First-principles data

* (101)-oriented α-cristobalite SiO2 with a single-silanol surface concentration of 4.9 × 10¹⁴ cm⁻², surface O atom (bonded to Si, and to Al of the adsorbate; 0.3 Å below the adsorbate-free surface's top heavy atom) beside the adsorbed product of the step O-AlMe2* + N2H4 → O-AlMe(NHNH2)* + CH4 (earlier: AlMe3 monomer binds at O-H and loses Me as CH4), adsorbate coverage of 0.61 per nm²: HSE06 ΔSCF on r2SCAN+rVV10 geometries (remark: its lab check passed, but had no case like this; the product may have lower forms) core-level O 1s binding energy (from the vacuum level of the adsorbate-free surface, calibrated to one measured line) 536.80 eV, core-level O 1s binding-energy shift (relative to the substrate's own line) -1.15 eV
* bare (-111) surface of monoclinic HfO2, O atom (in C9H21O3Ti; bonded to C and Ti, and to Hf of the surface; one of 2 alike) of the adsorbed product of the step Ti(OiPr)4 → Ti(OiPr)3* + OiPr*, adsorbate coverage of 0.76 per nm²: HSE06 ΔSCF on r2SCAN+rVV10 geometries (remark: its lab check passed, but had no case like this; the product may have lower forms) core-level O 1s binding energy (from the vacuum level of the adsorbate-free surface, calibrated to one measured line) 536.93 eV, core-level O 1s binding-energy shift (relative to the substrate's own line) 1.44 eV